DFT results

## Ca adatom defect in free-standing monolayer WS2 (2H phase)
HSE06 results
remark: a carrier spreads over the cell; such sites, shapes and spins missed their lab check
distance from the Ca atom to its nearest neighbour, S (charge 0): 2.81 Å
height of the Ca atom above the sheet's outer atomic plane (charge 0): 2.11 Å
Bader charge of the Ca atom (charge 0): 1.04 e

## Ge4SeS3 [P-1, no. 2], calcium at the germanium position (Ca_Ge), an ordered alloy, on the 2i site with 3 S neighbours at a mean 2.44 Å
DD-RSH-CAM results
distance from the Ca atom to its nearest neighbour, S (charge 0): 2.77 Å
displacement of the Ca atom from the lattice site (charge 0): 0.38 Å